With ωB97M-V//PBE0-D3(BJ), we obtain for gaseous TiEt (remark: a ground state's spin is unsure) a ground-state spin multiplicity of 4.

With ωB97M-V//ωB97X-D3(BJ), we obtain for gaseous GeBr⁻ (anion of: bromogermylidyne radical) a ground-state spin multiplicity of 3.

With ωB97M-V//PBE0-D3(BJ), we obtain for gaseous Ge(OH)2 a ground-state spin multiplicity of 1.

Calculations on gaseous RuOCl4⁻ (anion of: tetrachlorooxoruthenium) with ωB97M-V//ωB97X-D3(BJ) yield a ground-state spin multiplicity of 2.

Calculations on gaseous Mo(iPrCp)2 (name: bis(isopropylcyclopentadienyl)molybdenum) with ωB97M-V//ωB97X-D3(BJ) yield a ground-state spin multiplicity of 3.

With ωB97M-V//PBE0-D3(BJ), we obtain for gaseous Fe(iPrCp)2 a ground-state spin multiplicity of 1.

With ωB97M-V//ωB97X-D3(BJ), we obtain for gaseous SnCp⁻ (rearranged, anion of: (cyclopentadienyl)tin) a ground-state spin multiplicity of 3.

Calculations on gaseous Mo(OtBu)5 with ωB97M-V//PBE0-D3(BJ) yield a ground-state spin multiplicity of 2.

With ωB97M-V//ωB97X-D3(BJ), we obtain for gaseous MoCpCl⁺ (cation of: chloro(cyclopentadienyl)molybdenum) a ground-state spin multiplicity of 4.

With ωB97M-V//ωB97X-D3(BJ), we obtain for gaseous W(SiH3O)(OH)Cl2 a ground-state spin multiplicity of 3.

Calculations on gaseous AlClI⁺ (cation of: chloroiodoaluminium) with ωB97M-V//ωB97X-D3(BJ) yield a ground-state spin multiplicity of 1.

With ωB97M-V//ωB97X-D3(BJ), we obtain for gaseous PtOF (name: fluorooxoplatinum) (remark: a ground state's spin is unsure) a ground-state spin multiplicity of 4.

Calculations on gaseous CrOBr2⁻ (anion of: dibromooxochromium) with ωB97M-V//ωB97X-D3(BJ) yield a ground-state spin multiplicity of 4.

Calculations on gaseous MoFCl4 with ωB97M-V//PBE0-D3(BJ) yield a ground-state spin multiplicity of 2.

Calculations on gaseous W(SiH3O)2Cl2 with ωB97M-V//ωB97X-D3(BJ) yield a ground-state spin multiplicity of 3.

With ωB97M-V//ωB97X-D3(BJ), we obtain for gaseous Ta((CH3)3CN)(CH3NCH2)(N(CH3)2)2 a ground-state spin multiplicity of 2.

With ωB97M-V//ωB97X-D3(BJ), we obtain for gaseous TaHF2⁻ (anion of: difluorohydridotantalum) a ground-state spin multiplicity of 2.

Calculations on gaseous W(CO)5(NCMe) (NCMe: acetonitrile) with ωB97M-V//PBE0-D3(BJ) yield a ground-state spin multiplicity of 1.

With ωB97M-V//ωB97X-D3(BJ), we obtain for gaseous Mo(SiCl2F)F4 a ground-state spin multiplicity of 2.

With ωB97M-V//ωB97X-D3(BJ), we obtain for gaseous W(OH)2Cl2 a ground-state spin multiplicity of 3.

Calculations on gaseous Ru(hfac)2(CO)2 (hfac: hexafluoroacetylacetonato) with ωB97M-V//PBE0-D3(BJ) yield a ground-state spin multiplicity of 1.

Calculations on gaseous Sn(MeCp)2 with ωB97M-V//PBE0-D3(BJ) yield a ground-state spin multiplicity of 1.

Calculations on gaseous In(AsH3)⁻ (anion of: (arsine)indium) with ωB97M-V//ωB97X-D3(BJ) yield a ground-state spin multiplicity of 3.

Calculations on gaseous Nb(NtBu)F (name: (tert-butylimido)fluoroniobium) with ωB97M-V//ωB97X-D3(BJ) yield a ground-state spin multiplicity of 3.